According to LAK, a two-dimensional crystal of SnScSbTe4 (remark: doubtful) has an electron affinity of 3.59 eV. According to PBEsol, a Ga2AsSb(11-20) slab (No. 156) (film 8.3 angstroms in thickness) has an electron affinity of 3.94 eV. At the HSE06@PBE level, a GaAlN2(1 0 0) slab (No. 31) (film 4.8 angstroms in thickness) shows an electron affinity of 3.59 eV. At the PBE0@PBE level, a GeSi5(0 1 0) slab (No. 44) (11.6 Å thick hydrogen-passivated film) shows an electron affinity of 3.06 eV. At the PBE level, a two-dimensional crystal of BiSb3Se2Te4 shows an electron affinity of 4.46 eV. According to r2SCAN+D3(BJ), an InGaP2(11-20) slab (No. 156) (film 8.0 angstroms in thickness) has an electron affinity of 3.68 eV. According to r²SCAN, a BAlAsSb(11-20) slab (No. 160) (film 3.8 angstroms in thickness) has an electron affinity of 3.97 eV. According to PBE, a rutile TiO2(0 0 1) slab (film 5.9 angstroms in thickness) has an electron affinity of 4.16 eV. In experiments on TiO2 (rutile, P42/mnm), the electron affinity is 3.9 eV (approximate). According to PBE+D3(BJ), a two-dimensional crystal of InGaSSe (No. 160) (2-layer) has an electron affinity of 4.66 eV. At the PBEsol level, a (11-20) surface slab of Hg2Zn3S5 (with a thickness of about 8 Å, orientation given in the ordered crystal's own axes) shows an electron affinity of 4.39 eV. According to revPBE, the (11-20) surface of Tl3AsSe3 (R3m) (14.6 Å film) has an electron affinity of 3.41 eV. According to r2SCAN+rVV10, a two-dimensional crystal of ZrSnS2Se2 (No. 10) (1 layer thick) has an electron affinity of 6.26 eV.